[HSE06 on r²SCAN+rVV10 geometries] Hf0.5Zr0.5O2:Sm (6.25 cat%) in the monoclinic P21/c phase with compensating V_O on 1.56% of sites, stress-free, one quasi-random Hf15Zr15Sm2O63 cell (remark: not checked against measurements; 4f levels left out): highest filled level relative to the polar Pca21 phase's (aligned at the anions) = 0.05 eV, lowest empty level relative to the polar Pca21 phase's (aligned at the anions) = 0.53 eV
[HSE06 on r²SCAN+rVV10 geometries] nonpolar orthorhombic Pbcn HfO2 co-doped with 3.12% Gd on the cation sublattice and 1.56% F on the anion sublattice, stress-free, one quasi-random Hf31GdO63F cell (remark: not checked against measurements; 4f levels left out): highest filled level relative to the polar Pca21 phase's (aligned at the anions) = -0.38 eV, lowest empty level relative to the polar Pca21 phase's (aligned at the anions) = 0.08 eV
[HSE06 on r²SCAN+rVV10 geometries] Ba-doped, O-deficient tetragonal ZrO2 (P42/nmc) with Ba on 3.12% of cation sites and compensating vacancies on 1.56% of O sites, stress-free, one quasi-random Zr31BaO63 cell (remark: not checked against measurements): highest filled level relative to the polar Pca21 phase's (aligned at the anions) = -0.03 eV, lowest empty level relative to the polar Pca21 phase's (aligned at the anions) = 0.21 eV
[HSE06 on r²SCAN+rVV10 geometries] antipolar orthorhombic Hf0.5Zr0.5O2 (space group Pbca) in which scandium substitutes for 6.25% of the cations and fluorine for 3.12% of the anions, stress-free, one quasi-random Hf15Zr15Sc2O62F2 cell (remark: not checked against measurements): highest filled level relative to the polar Pca21 phase's (aligned at the anions) = -0.11 eV, lowest empty level relative to the polar Pca21 phase's (aligned at the anions) = -0.14 eV
[HSE06 on r²SCAN+rVV10 geometries] antipolar Pbca-ZrO2 with 6.25% Ce on the cation sublattice and sequential dopant filling of adjacent (010) cation planes (indexed in the polar cell), stress-free, Zr30Ce2O64 cell (remark: not checked against measurements): highest filled level relative to the polar Pca21 phase's (aligned at the anions) = -0.12 eV, lowest empty level relative to the polar Pca21 phase's (aligned at the anions) = -0.01 eV
[HSE06 on r²SCAN+rVV10 geometries] antipolar orthorhombic (Pbca) HfO2 with Ce on 9.38% of the cation sites, stress-free, one quasi-random Hf29Ce3O64 cell (remark: not checked against measurements): highest filled level relative to the polar Pca21 phase's (aligned at the anions) = -0.11 eV, lowest empty level relative to the polar Pca21 phase's (aligned at the anions) = 0.00 eV
[HSE06 on r²SCAN+rVV10 geometries] Mn:Hf0.5Zr0.5O2 in the antipolar Pbca phase, 3.12 cation% Mn, with compensating V_O on 1.56% of O sites, stress-free, one quasi-random Zr16Hf15MnO63 cell (remark: not checked against measurements): highest filled level relative to the polar Pca21 phase's (aligned at the anions) = -0.20 eV, lowest empty level relative to the polar Pca21 phase's (aligned at the anions) = 0.08 eV
[HSE06 on r²SCAN+rVV10 geometries] P21/c-phase HfO2 with 3.12% of the cation sites taken by Y and 1.56% of the anion sites taken by F, stress-free, one quasi-random Hf31YO63F cell (remark: not checked against measurements): highest filled level relative to the polar Pca21 phase's (aligned at the anions) = 0.03 eV, lowest empty level relative to the polar Pca21 phase's (aligned at the anions) = -0.34 eV
[HSE06 on r²SCAN+rVV10 geometries] tetragonal (P42/nmc) HfO2 with Sr on 6.25% of the cation sites and compensating vacancies on 3.12% of the O sites, stress-free, one quasi-random Hf30Sr2O62 cell (remark: not checked against measurements; the tetragonal cell is distorted, and is tetragonal only on average): highest filled level relative to the polar Pca21 phase's (aligned at the anions) = -0.05 eV, lowest empty level relative to the polar Pca21 phase's (aligned at the anions) = 0.68 eV
[HSE06 on r²SCAN+rVV10 geometries] monoclinic (P21/c) HfO2 with In on 6.25% of the cation sites and Ta on 6.25% of the cation sites, stress-free, one quasi-random Hf28In2Ta2O64 cell (remark: not checked against measurements): highest filled level relative to the polar Pca21 phase's (aligned at the anions) = 0.03 eV, lowest empty level relative to the polar Pca21 phase's (aligned at the anions) = -0.13 eV
[HSE06 on r²SCAN+rVV10 geometries] indium and tantalum co-doped tetragonal-phase Hf0.5Zr0.5O2 (P42/nmc), at 12.5% and 12.5% of cation sites, respectively, stress-free, one quasi-random Hf12Zr12In4Ta4O64 cell (remark: not checked against measurements): highest filled level relative to the polar Pca21 phase's (aligned at the anions) = -0.10 eV, lowest empty level relative to the polar Pca21 phase's (aligned at the anions) = 0.02 eV
[HSE06 on r²SCAN+rVV10 geometries] antipolar orthorhombic (Pbca) ZrO2 with Bi on 6.25% of the cation sites and compensating vacancies on 1.56% of the O sites, stress-free, one quasi-random Zr30Bi2O63 cell (remark: not checked against measurements): highest filled level relative to the polar Pca21 phase's (aligned at the anions) = 0.03 eV, lowest empty level relative to the polar Pca21 phase's (aligned at the anions) = -0.03 eV
[HSE06 on r²SCAN+rVV10 geometries] ZrO2:Sr (3.12 cat%) in the monoclinic P21/c phase with compensating V_O on 1.56% of sites, stress-free, one quasi-random Zr31SrO63 cell (remark: not checked against measurements): highest filled level relative to the polar Pca21 phase's (aligned at the anions) = 0.01 eV, lowest empty level relative to the polar Pca21 phase's (aligned at the anions) = 0.13 eV
[HSE06 on r²SCAN+rVV10 geometries] ZrO2 + 12.5 at.% Sn (cation basis), orthorhombic Pbca, antipolar, stress-free, one quasi-random Zr28Sn4O64 cell (remark: not checked against measurements): highest filled level relative to the polar Pca21 phase's (aligned at the anions) = -0.11 eV, lowest empty level relative to the polar Pca21 phase's (aligned at the anions) = -0.14 eV
[HSE06 on r²SCAN+rVV10 geometries] antipolar orthorhombic ZrO2 (space group Pbca) with substitutional tin at 6.25% of cation sites and charge-uncompensated vacancies at 1.56% of O sites, stress-free, one quasi-random Zr30Sn2O63 cell (remark: not checked against measurements): highest filled level relative to the polar Pca21 phase's (aligned at the anions) = 0.03 eV, lowest empty level relative to the polar Pca21 phase's (aligned at the anions) = 0.03 eV
[HSE06 on r²SCAN+rVV10 geometries] antipolar orthorhombic (Pbca) HfO2 with Gd on 3.12% of the cation sites and Nb on 3.12% of the cation sites, stress-free, one quasi-random Hf30GdNbO64 cell (remark: not checked against measurements; 4f levels left out): highest filled level relative to the polar Pca21 phase's (aligned at the anions) = -0.13 eV, lowest empty level relative to the polar Pca21 phase's (aligned at the anions) = -0.02 eV
[HSE06 on r²SCAN+rVV10 geometries] monoclinic (P21/c) HfO2 with Ce on 6.25% of the cation sites, with the dopants filling adjacent cation planes in turn, normal to the polar phase's b axis, stress-free, Hf30Ce2O64 cell (remark: not checked against measurements): highest filled level relative to the polar Pca21 phase's (aligned at the anions) = 0.02 eV, lowest empty level relative to the polar Pca21 phase's (aligned at the anions) = 0.05 eV
[HSE06 on r²SCAN+rVV10 geometries] HfO2:Zr (space group P42/nmc, 50 at.% Zr on a cation basis, dopants successively filling neighboring cation planes ⊥ the polar phase's a axis), stress-free, Hf16Zr16O64 cell (remark: not checked against measurements): highest filled level relative to the polar Pca21 phase's (aligned at the anions) = -0.19 eV, lowest empty level relative to the polar Pca21 phase's (aligned at the anions) = 0.00 eV
[HSE06 on r²SCAN+rVV10 geometries] tetragonal (P42/nmc) HfO2 with Gd on 12.5% of the cation sites, Ge on 6.25% of the cation sites and compensating vacancies on 3.12% of the O sites, stress-free, one quasi-random Hf26Gd4Ge2O62 cell (remark: not checked against measurements; the tetragonal cell is distorted, and is tetragonal only on average; 4f levels left out): highest filled level relative to the polar Pca21 phase's (aligned at the anions) = -0.01 eV, lowest empty level relative to the polar Pca21 phase's (aligned at the anions) = 0.59 eV
[HSE06 on r²SCAN+rVV10 geometries] monoclinic (P21/c) Hf0.5Zr0.5O2 with Sc on 12.5% of the cation sites and compensating vacancies on 3.12% of the O sites, stress-free, one quasi-random Hf14Zr14Sc4O62 cell (remark: not checked against measurements): highest filled level relative to the polar Pca21 phase's (aligned at the anions) = 0.03 eV, lowest empty level relative to the polar Pca21 phase's (aligned at the anions) = -0.22 eV
[HSE06 on r²SCAN+rVV10 geometries] Hf0.5Zr0.5O2:B (6.25 cat%) in the monoclinic P21/c phase with compensating V_O on 1.56% of sites, stress-free, one quasi-random Hf15Zr15B2O63 cell (remark: not checked against measurements): highest filled level relative to the polar Pca21 phase's (aligned at the anions) = 0.05 eV, lowest empty level relative to the polar Pca21 phase's (aligned at the anions) = 0.09 eV
[HSE06 on r²SCAN+rVV10 geometries] monoclinic (P21/c) Hf0.5Zr0.5O2 with Zn on 9.38% of the cation sites and compensating vacancies on 4.69% of the O sites, stress-free, one quasi-random Zr15Hf14Zn3O61 cell (remark: not checked against measurements): highest filled level relative to the polar Pca21 phase's (aligned at the anions) = -0.03 eV, lowest empty level relative to the polar Pca21 phase's (aligned at the anions) = 0.14 eV
[HSE06 on r²SCAN+rVV10 geometries] tellurium-doped o-HfO2 (Pbcn), dopant content 6.25% of cation sites, stress-free, one quasi-random Hf30Te2O64 cell (remark: not checked against measurements): highest filled level relative to the polar Pca21 phase's (aligned at the anions) = 0.21 eV, lowest empty level relative to the polar Pca21 phase's (aligned at the anions) = 0.01 eV
[HSE06 on r²SCAN+rVV10 geometries] tetragonal (P42/nmc) ZrO2 with Al on 6.25% of the cation sites, Ge on 3.12% of the cation sites and compensating vacancies on 1.56% of the O sites, stress-free, one quasi-random Zr29Al2GeO63 cell (remark: not checked against measurements; the polar phase is strongly distorted): highest filled level relative to the polar Pca21 phase's (aligned at the anions) = 0.00 eV, lowest empty level relative to the polar Pca21 phase's (aligned at the anions) = 0.32 eV
[HSE06 on r²SCAN+rVV10 geometries] sub-stoichiometric tetragonal Hf0.75Zr0.25O2 (P42/nmc) with 4.69% uncompensated vacancies on O sites, stress-free, one quasi-random Hf24Zr8O61 cell (remark: not checked against measurements): highest filled level relative to the polar Pca21 phase's (aligned at the anions) = 0.02 eV, lowest empty level relative to the polar Pca21 phase's (aligned at the anions) = -0.08 eV
[HSE06 on r²SCAN+rVV10 geometries] 6.25 cat.% Y + 6.25 cat.% Gd co-doped tetragonal Hf0.5Zr0.5O2 (P42/nmc) with compensating O vacancies on 3.12% of O sites, stress-free, one quasi-random Hf14Zr14Y2Gd2O62 cell (remark: not checked against measurements; the tetragonal cell is distorted, and is tetragonal only on average; nearer to cubic than to tetragonal; 4f levels left out): highest filled level relative to the polar Pca21 phase's (aligned at the anions) = -0.02 eV, lowest empty level relative to the polar Pca21 phase's (aligned at the anions) = 0.34 eV
[HSE06 on r²SCAN+rVV10 geometries] ZrO2:Dy (18.8 cat%) in the monoclinic P21/c phase with compensating V_O on 4.69% of sites, stress-free, one quasi-random Zr26Dy6O61 cell (remark: not checked against measurements; the polar phase is strongly distorted; a more distorted form of the stress-free polar phase is lower; 4f levels left out): highest filled level relative to the polar Pca21 phase's (aligned at the anions) = -0.08 eV, lowest empty level relative to the polar Pca21 phase's (aligned at the anions) = 0.06 eV
[HSE06 on r²SCAN+rVV10 geometries] HfO2:In (12.5 cat%) in the monoclinic P21/c phase with compensating V_O on 3.12% of sites, stress-free, one quasi-random Hf28In4O62 cell (remark: not checked against measurements): highest filled level relative to the polar Pca21 phase's (aligned at the anions) = -0.01 eV, lowest empty level relative to the polar Pca21 phase's (aligned at the anions) = 0.18 eV
[HSE06 on r²SCAN+rVV10 geometries] tetragonal (P42/nmc) HfO2 with Y on 6.25% of the cation sites and compensating vacancies on 1.56% of the O sites, with the dopants filling adjacent cation planes in turn, normal to the polar phase's b axis, stress-free, Hf30Y2O63 cell (remark: not checked against measurements; the tetragonal cell is distorted, and is tetragonal only on average): highest filled level relative to the polar Pca21 phase's (aligned at the anions) = 0.03 eV, lowest empty level relative to the polar Pca21 phase's (aligned at the anions) = 0.96 eV
[HSE06 on r²SCAN+rVV10 geometries] Al,Ta co-doped antipolar orthorhombic Pbca ZrO2 with 6.25% Al and 6.25% Ta on the cation sites, stress-free, one quasi-random Zr28Al2Ta2O64 cell (remark: not checked against measurements): highest filled level relative to the polar Pca21 phase's (aligned at the anions) = -0.05 eV, lowest empty level relative to the polar Pca21 phase's (aligned at the anions) = -0.17 eV
[HSE06 on r²SCAN+rVV10 geometries] monoclinic HfO2, space group P21/c, with Lu on 6.25% and Ta on 6.25% of cation sites, stress-free, one quasi-random Hf28Lu2Ta2O64 cell (remark: not checked against measurements): highest filled level relative to the polar Pca21 phase's (aligned at the anions) = 0.03 eV, lowest empty level relative to the polar Pca21 phase's (aligned at the anions) = -0.12 eV
[HSE06 on r²SCAN+rVV10 geometries] monoclinic (P21/c) ZrO2 with Pb on 9.38% of the cation sites and compensating vacancies on 4.69% of the O sites, stress-free, one quasi-random Zr29Pb3O61 cell (remark: not checked against measurements): highest filled level relative to the polar Pca21 phase's (aligned at the anions) = 0.11 eV, lowest empty level relative to the polar Pca21 phase's (aligned at the anions) = 0.05 eV